First-principles data

Compound & Theory & Remark & Result \\
\hline
vanadium on W's site in free-standing monolayer WSe2 (2H) under 2% biaxial compression & HSE06 hybrid DFT & a hybrid suits the metal reservoir poorly; not checked against measurements & ΔHf of the neutral defect from bcc V and bcc W -0.20 eV \\
C on O's site in free-standing monolayer SnO & HSE06 hybrid DFT & not checked against measurements & formation energy when neutral (from graphite and O2 gas) 6.86 eV \\
vacancy of S beside a vacancy of S in the same plane in free-standing monolayer WSSe (Janus 2H) & r²SCAN+rVV10 & not checked against measurements & charge-neutral formation energy, α-S reference 6.69 eV \\
an adatom of Ag on free-standing monolayer phosphorene & HSE06 hybrid DFT & not checked against measurements & formation enthalpy of the neutral defect with respect to fcc Ag 1.52 eV \\
vanadium on S's site in free-standing monolayer 2H-MoS₂ & HSE06 hybrid DFT & a hybrid suits the metal reservoir poorly; not checked against measurements & E_f(q = 0) relative to bcc V and α-S 2.87 eV \\
an adatom of Hf on free-standing monolayer 1T-HfSe2 & r²SCAN+rVV10 & depends on the cell's size; not checked against measurements & neutral formation energy referenced to hcp Hf 1.94 eV; E_f (q = 0, Hf-rich) 1.94 eV; E_f (q = 0, Se-rich) 6.35 eV \\
O on Se's site in free-standing monolayer GeSe (puckered) & HSE06 hybrid DFT & not checked against measurements & formation energy of the neutral defect relative to gas-phase O₂ and solid Se -1.19 eV \\
Re_W in free-standing monolayer 2H-WTe₂ & r²SCAN+rVV10 & not checked against measurements & uncharged-defect formation energy (μ_Re from hcp Re, μ_W from bcc W) 0.89 eV \\
O_S(inner) in freestanding 1L TiS₃ & r²SCAN+rVV10 & a lower bound, as the guest's own compounds aren't counted; not checked against measurements & formation energy at q = 0 under titanium-rich conditions with O₂ gas as the oxygen source -3.06 eV; formation energy at q = 0 under sulfur-rich conditions with O₂ gas as the oxygen source -1.57 eV \\
Sb_ad on free-standing ML β-Sb & HSE06 hybrid DFT & depends on the cell's size; not checked against measurements & ΔEf (q = 0, solid Sb reference) 1.27 eV; formation energy when neutral (with Sb from the monolayer itself) 1.21 eV \\
C-for-S substitution in suspended single-layer SnS with puckered (phosphorene-like) structure & HSE06 hybrid DFT & a lower bound, as the guest's own compounds aren't counted; not checked against measurements & ΔHf of the neutral defect, Sn-rich, C referenced to graphite 3.86 eV; ΔHf of the neutral defect, S-rich, C referenced to graphite 4.67 eV \\
hydrogen atom replacing selenium in a free-standing InSe monolayer & r²SCAN+rVV10 & not checked against measurements & formation energy of the neutral defect relative to gas-phase H₂ and solid Se 2.93 eV \\
O2 on Se's site in free-standing monolayer 2H-MoSe2 & r²SCAN+rVV10 & not checked against measurements & formation energy of the neutral defect relative to gas-phase O₂ and solid Se -1.49 eV \\
an adatom of S on the S face on free-standing monolayer MoSSe (Janus 2H) & rev-vdW-DF2 & not checked against measurements & charge-neutral formation energy, α-S reference 1.02 eV \\
Hf_Mo in free-standing monolayer 2H-MoTe₂ & r²SCAN+rVV10 & a lower bound, as the guest's own compounds aren't counted; not checked against measurements & E^f[D^0] at the Mo-rich limit, with hcp Hf as the Hf reservoir -0.77 eV; E^f[D^0] at the Te-rich limit, with hcp Hf as the Hf reservoir -1.43 eV \\
hydrogen atom replacing selenium in a free-standing 1T-ZrSe₂ monolayer & HSE06 hybrid DFT & depends on the cell's size; a lower bound, as the guest's own compounds aren't counted; not checked against measurements & formation energy at q = 0 under zirconium-rich conditions with H₂ gas as the hydrogen source -0.05 eV; formation energy at q = 0 under selenium-rich conditions with H₂ gas as the hydrogen source 2.30 eV \\